Al1 Si1 Sr1 (P-6m2, No. 187) | PBEsol, fully quasi-harmonic | fully quasi-harmonic average linear thermal expansivity at 300 K using the PBEsol functional: 15.0 10⁻⁶/K
Ac3 Bi5 Ti1 (P63/mcm, No. 193) | GGA-PBEsol | fully quasi-harmonic average linear thermal expansivity at 300 K using the PBEsol functional: 15.2 10⁻⁶/K | fraction of the positive thermal expansion canceled by negative-Grüneisen modes at 300 K (PBEsol): 0.0 % | mismatch in average coefficient of linear thermal expansion (CLTE) at 300 K against a reference of 21 × 10⁻⁶/K (PBEsol): 7.0 10⁻⁶/K
K1 Te6 Th2 (Amm2, No. 38) | PBEsol, fully quasi-harmonic | fully quasi-harmonic average linear thermal expansivity at 300 K using the PBEsol functional: 20.2 10⁻⁶/K
Be1 Ge1 Os1 (I4mm, No. 107) | GGA-PBEsol | fully quasi-harmonic average linear thermal expansivity at 300 K using the PBEsol functional: 7.9 10⁻⁶/K | fraction of the positive thermal expansion canceled by negative-Grüneisen modes at 300 K (PBEsol): 0.0 %
Pa1 Tc2 Ti1 (Fm-3m, No. 225) | PBEsol, fully quasi-harmonic | fully quasi-harmonic average linear thermal expansivity at 300 K using the PBEsol functional: 7.6 10⁻⁶/K
C1 N2 Ta1 Zr2 (P-3m1, No. 164) | PBEsol, fully quasi-harmonic | fully quasi-harmonic average linear thermal expansivity at 300 K using the PBEsol functional: 8.0 10⁻⁶/K
Ca1 Sn3 (Pm-3m, No. 221) | GGA-PBEsol | fully quasi-harmonic average linear thermal expansivity at 300 K using the PBEsol functional: 25.4 10⁻⁶/K | fraction of the positive thermal expansion canceled by negative-Grüneisen modes at 300 K (PBEsol): 0.0 % | (∂T/∂P)_S at 300 K from PBEsol: 12.2 K/GPa
Al3 Hf4 (P6/mmm, No. 191) | GGA-PBEsol | fully quasi-harmonic average linear thermal expansivity at 300 K using the PBEsol functional: 8.4 10⁻⁶/K | fraction of the positive thermal expansion canceled by negative-Grüneisen modes at 300 K (PBEsol): 0.0 %